Simulation summary

MgHgSe2 in I-42d, +1% uniaxial strain along [001] / HSE06 / mean transverse strain -0.414 %